First-principles data

## Y₃Pt on top of HfSiO₄
DFT-r2SCAN results
remark: a learned potential made the glass; this method failed a lab check: effective work function on HfO₂
effective work function: 3.72 eV

## Hf on top of ZrO₂
DFT-r2SCAN results
remark: a learned potential made the glass; this method failed a lab check: effective work function on HfO₂
effective work function: 3.73 eV

## Sb on top of ZrO₂
DFT-r2SCAN results
remark: a learned potential made the glass; this method failed a lab check: effective work function on HfO₂
effective work function: 4.57 eV

## PtSn on top of ZrO₂
DFT-r2SCAN results
remark: a learned potential made the glass; this method failed a lab check: effective work function on HfO₂
effective work function: 4.40 eV

## Pt₃Mg on top of ZrO₂
DFT-r2SCAN results
remark: a learned potential made the glass; this method failed a lab check: effective work function on HfO₂
effective work function: 4.64 eV

## Rh₃Al on top of Al₂O₃
DFT-r2SCAN results
remark: a learned potential made the glass; this method failed a lab check: effective work function on HfO₂
effective work function: 4.53 eV

## BaW on amorphous Al2O3
DFT-r2SCAN results
remark: a learned potential made the glass; this method failed a lab check: effective work function on HfO₂
effective work function: 3.33 eV

## Au₃Ta on top of ZrO₂
DFT-r2SCAN results
remark: a learned potential made the glass; this method failed a lab check: effective work function on HfO₂
effective work function: 4.45 eV

## CdPt on amorphous Al2O3
DFT-r2SCAN results
remark: a learned potential made the glass; this method failed a lab check: effective work function on HfO₂
effective work function: 4.43 eV

## AuCa on top of HfSiO₄
DFT-r2SCAN results
remark: a learned potential made the glass; this method failed a lab check: effective work function on HfO₂
effective work function: 3.84 eV

## CuTi on top of HfO₂
DFT-r2SCAN results
remark: a learned potential made the glass; this method failed a lab check: effective work function on HfO₂
effective work function: 3.70 eV

## MnTa on top of Al₂O₃
DFT-r2SCAN results
remark: a learned potential made the glass; this method failed a lab check: effective work function on HfO₂
effective work function: 4.00 eV